Calculated properties

NiSi2 (Fm-3m, no. 225), vanadium at the Ni position, element-rich limits at μi = μi(pure element) or where a vacancy formation energy reaches zero, other compounds neglected
functional: RPBE on r²SCAN geometries
remark: not checked against measurements
solution energy of V under Ni-rich conditions, relative to bulk V: 1.28 eV
solution energy of V under Si-rich conditions, relative to bulk V: 0.34 eV

TaB2 (P6/mmm, no. 191), Mn at the B position
functional: optB86b-vdW on r²SCAN geometries
remark: not checked against measurements
solution energy of Mn relative to bulk Mn and bulk B: 1.16 eV

WC (P-6m2, no. 187), interstitial In atom
functional: PBEsol on r²SCAN geometries
remark: not checked against measurements; it pushes an atom of C off its site
In defect formation energy (reference: elemental bulk In): 14.14 eV

TaTiN2 (I41/amd, no. 141), Ag at the Ti position, ordered alloy
functional: optB86b-vdW on r²SCAN geometries
remark: not checked against measurements
solution energy of Ag relative to bulk Ag and bulk Ti: 5.77 eV

ScAl (Pm-3m), Ge on Sc's site, rich limits set by the pure elements or spontaneous vacancies, ignoring other compounds
functional: RPBE on r²SCAN geometries
remark: not checked against measurements
solution energy of Ge under Sc-rich conditions, relative to bulk Ge: 1.25 eV
solution energy of Ge under Al-rich conditions, relative to bulk Ge: 0.39 eV

W (Pm-3n, no. 223), Ni substitutional, lowest-energy inequivalent site
functional: RPBE on r²SCAN geometries
remark: not checked against measurements
Ni defect formation energy (reference: elemental bulk Ni): 0.54 eV

HfB2 (P6/mmm, no. 191), interstitial O atom, lowest-energy site, O coordinated by 1 B, relative to gas-phase O2
functional: r2SCAN
remark: not checked against measurements
heat of solution without zero-point correction: 1.86 eV
zero-point-corrected energy of solution ΔE_sol: 1.94 eV

an extra Ti atom in amorphous Ga2O3, charge +4, Fermi level at mid-gap, mean over cells' lowest sites
functional: r²SCAN+rVV10 on r²SCAN geometries
remark: not checked against measurements; a learned potential made the glass
formation energy in the Ti-rich limit (bulk Ti reference): -7.04 eV
solution energy referenced to the isolated Ti atom: -11.91 eV

interstitial Ag in organosilicate glass (SiCOH), CH3/Si = 1/3, charge state +2, EF at midgap, averaged over the lowest-energy site of each cell
functional: DD-PBE0 on r²SCAN geometries
remark: not checked against measurements; the glass is a bond-switching model
solution energy referenced to the isolated Ag atom: 2.28 eV

amorphous La2Si2O7, one Ne atom, at one cell's lowest site, centred 2.55 Å from the nearest atom of the undisturbed glass, closest contact Ne to O 2.59 Å
functional: PBE0-D3(BJ) on r²SCAN+rVV10 geometries
remark: not checked against measurements; a learned potential made the glass
E(host + dissolved gas) − E(host) − E(free gas): 0.16 eV

amorphous phase of Nb2O5, one triplet O2 molecule, guest in the most stable position of one cell, its centre 2.83 Å from the nearest atom of the empty glass, nearest guest–host pair O–Nb at 2.82 Å
functional: rev-vdW-DF2 on r²SCAN+rVV10 geometries
remark: not checked against measurements; a learned potential made the glass; the search can miss sites where the gas takes an electron or reacts
E(host + dissolved gas) − E(host) − E(free gas): -0.30 eV

interstitial Pt in amorphous HfO2, charge state +1, EF at midgap, averaged over the lowest-energy site of each cell
functional: r²SCAN+rVV10 on r²SCAN geometries
remark: not checked against measurements; a learned potential made the glass; the glass settled further in some cells
formation energy in the Pt-rich limit (bulk Pt reference): 2.66 eV
solution energy referenced to the isolated Pt atom: -3.45 eV

TiSi (Pnma, no. 62), interstitial Cu atom
functional: r2SCAN
remark: not checked against measurements
Cu defect formation energy (reference: elemental bulk Cu): 2.62 eV

NbN (P-6m2, no. 187), Pd at the Nb position
functional: optB86b-vdW on r²SCAN geometries
remark: not checked against measurements
solution energy of Pd relative to bulk Pd and bulk Nb: 3.88 eV

one Ni interstitial in hydrogenated amorphous silicon carbide, a-SiC:H, at 42% H, charge state +1, EF at midgap, averaged over the lowest-energy site of each cell
functional: PBEsol on r²SCAN geometries
remark: not checked against measurements; the glass is a bond-switching model; the glass settled further in some cells
formation energy in the Ni-rich limit (bulk Ni reference): 2.28 eV
solution energy referenced to the isolated Ni atom: -3.18 eV

interstitial Hf in amorphous Ru70Ta30, optimized from starting points in the largest free-volume pockets, avg. over sites
functional: RPBE on r²SCAN geometries
remark: not checked against measurements; a learned potential made the glass
formation energy in the Hf-rich limit (bulk Hf reference): -0.56 eV
transition-state solution energy for the easiest hop, relative to bulk hafnium: 1.45 eV